Calculated properties

Compound & Symmetry & Case & Method & Remark & Result \\
\hline
(100) monoclinic CoHgO₄Pd₂ surface & C2/m & 11.8-Å-thick slab & PBE & - & electronic DOS in a window of about ±0.2 eV centered on the Fermi energy 0.518 states/eV per atom \\
(11-20) trigonal As₃GaIn₂ surface & P3m1 & 6.3-Å-thick slab & PBE+D3 & doubtful: it includes the strain energy of another functional's geometry & surface energy 0.67 J m-2 \\
(11-20) rhombohedral Al₂AsSb surface & R3m & 10.5-Å-thick slab & r2SCAN & - & ionization energy 5.21 eV \\
FeCo2Ni2Pd3 & Pm & - & MACE-MPA-0 (machine-learned potential) & - & bulk modulus B0 175 GPa \\
monoclinic Pb₂S₂SeSn & Cm & - & SevenNet-0 (machine-learned potential) & - & Hill shear modulus 12.12 GPa; Hill-averaged Young's modulus 33.16 GPa; polycrystalline Poisson's ratio ν (Hill average) 0.368; longitudinal wave speed cL in a polycrystal 2.917 km/s; transverse sound velocity vt of the polycrystalline aggregate 1.333 km/s; Debye characteristic temperature from elastic data 148.3 K \\
rhombohedral PtTe & R-3m & neutral Te_Pt, 28-atom simulation cell & PBE & - & average outward relaxation of the first-neighbor shell around the defect 0.223 Å; max. displacement of host atoms 0.384 Å \\
NaAsF6 & - & (001) film, about 8 Å thick (on the ordered crystal's own axes), with Cl for the outermost F & PBEsol & - & average nearest-neighbor distance 1.887 Å; thickness d from the bottommost to the topmost atom 8.800 Å; nearest-neighbour distance from a substitution site to the rest of the slab 2.165 Å \\
zinc aluminate spinel & Fd-3m & Mg_Zn, 1 in every 4 substituted & SevenNet-0 (machine-learned potential) & - & energy of substitution -2.54 eV \\
Ti2WSSe5 & - & sheet & PBE & - & enthalpy of mixing from the two-dimensional end members Ti₃SSe₅ and W₃SSe₅ of the same structure type 37.66 meV per atom \\
MgCdZnCuO4 & Pm & - & SevenNet-l3i5 (machine-learned potential) & - & Hill shear modulus 25.26 GPa; Hill-averaged Young's modulus 69.99 GPa; maximum phonon frequency at Γ (simulation cell) 537.7 cm⁻¹; polycrystalline Poisson's ratio ν (Hill average) 0.385; longitudinal wave speed cL in a polycrystal 5.134 km/s; transverse sound velocity vt of the polycrystalline aggregate 2.217 km/s \\
(11-20) trigonal SeTeZn₂ surface & P3m1 & 8.3-Å-thick slab & PBEsol & - & electron affinity 3.58 eV \\
cadmium oxide & - & slab model of the (110) surface, ≈8-Å-thick layer & r²SCAN+D3(BJ) & - & vacuum work function 4.78 eV \\
monoclinic PtS₄Sn & P2/m & - & LDA & - & me* 0.46 m₀ \\
monoclinic S₃SeSn₂ & C2/m & freestanding sheet, 2 ML & r²SCAN+D3(BJ) & - & cleaving energy 0.29 J m-2 \\
trigonal CHfN₂Ti₂ & P-3m1 & neutral V_C, 24-atom simulation cell & LDA & - & electronic DOS in a window of about ±0.4 eV centered on the Fermi energy 0.332 states/eV per atom \\
cubic Mn₂O₇Y₂ & Fd-3m & neutral V_Y, 44-atom simulation cell & PBEsol & - & max. displacement of host atoms 0.249 Å \\
tetragonal BaTiO3 & P4mm & neutral Ba vacancy, 40-atom cell & PBE & doubtful & M_tot per cell 0.105 μ_B; maximum spin magnetic moment on a single atom 0.007 μ_B \\
orthorhombic C₂Si₅Sn & Amm2 & - & PBE & doubtful: the average over energy may be far from the value at the Fermi level itself, and can even change the other way & electronic DOS in a window of about ±0.4 eV centered on the Fermi energy 0.218 states/eV per atom \\
rhombohedral PbSeTeZn & R3m & - & LDA & - & hole effective mass mh* harmonically averaged over directions 0.421 m₀ \\
(110) tetragonal CCr₂NNb₂ surface & P4mm & 6.4-Å-thick slab & PBEsol & doubtful & average nearest-neighbor distance 2.009 Å; extent of the slab's atomic coordinates along the surface normal 4.672 Å; shortest nearest-neighbor distance 1.929 Å \\
tetragonal AlN₂Sc & I4₁/amd & - & LAK & doubtful: it includes the strain energy of another functional's geometry & E_form -1.59 eV/atom \\
trigonal B₂Ga₃InP₆ & P3m1 & - & PBEsol & - & lattice parameter a 3.654 Å; c-axis lattice parameter 18.56 Å \\
(001) orthorhombic Ag₃Au surface & Pmmn & 5.0-Å-thick slab & PBEsol & - & vacuum work function 4.91 eV \\
tetragonal As₂CaPd₂ & I4/mmm & - & r2SCAN & - & E_form -0.81 eV/atom \\